Calculated properties

anatase (titanium dioxide), Pd_i diffusion, path: the lowest for long-range travel, charge +2 by r²SCAN (remark: not checked against measurements) -> Em(ΔV/V0 = -1.5%, hydrostatic strain) 1.443 eV, Em(ΔV/V0 = +1.5%, hydrostatic strain) 1.315 eV, diffusion barrier at -2% equibiaxial strain in the (001) plane 1.330 eV, diffusion barrier at +2% equibiaxial strain in the (001) plane 1.369 eV, lowest migration barrier over all orientations with uniaxial stress along [100] giving -1% strain 1.296 eV, lowest migration barrier over all orientations with uniaxial stress along [100] giving +1% strain 1.307 eV
W (tungsten) (space group Im-3m), vacancy-mediated vanadium diffusion on the W sublattice, path: the lowest for long-range travel by GGA-PBEsol (remark: a rival form or path lies close; this method missed its lab check) -> Em(ΔV/V0 = -1.5%, hydrostatic strain) 1.842 eV, Em(ΔV/V0 = +1.5%, hydrostatic strain) 1.809 eV, Em at -2% biaxial (110) in-plane strain, most favourable orientation 1.712 eV, Em at +2% biaxial (110) in-plane strain, most favourable orientation 1.682 eV, lowest migration barrier over all orientations with uniaxial stress along [100] giving -1% strain 1.823 eV, lowest migration barrier over all orientations with uniaxial stress along [100] giving +1% strain 1.814 eV
CaF2 (calcium fluoride) (space group Fm-3m), Ag_i diffusion, path: the lowest for long-range travel, charge 0 by r²SCAN (remark: the supercell may bias an open shell's anisotropy; not checked against measurements) -> Em(ΔV/V0 = -1.5%, hydrostatic strain) 0.958 eV, Em(ΔV/V0 = +1.5%, hydrostatic strain) 0.960 eV, Em at -2% biaxial (001) in-plane strain, most favourable orientation 0.907 eV, lowest migration barrier over all orientations with uniaxial stress along [110] giving -1% strain 0.921 eV, lowest migration barrier over all orientations with uniaxial stress along [110] giving +1% strain 0.921 eV
quartz-type germanium dioxide, As_i diffusion, path: the lowest for long-range travel, charge -1 by r²SCAN (remark: a rival form or path lies close; not checked against measurements) -> Em(ΔV/V0 = -1.5%, hydrostatic strain) 1.545 eV, Em(ΔV/V0 = +1.5%, hydrostatic strain) 1.478 eV, diffusion barrier at -2% equibiaxial strain in the (001) plane 1.610 eV, diffusion barrier at +2% equibiaxial strain in the (001) plane 1.409 eV, lowest migration barrier over all orientations with uniaxial stress along [100] giving -1% strain 1.507 eV, lowest migration barrier over all orientations with uniaxial stress along [100] giving +1% strain 1.468 eV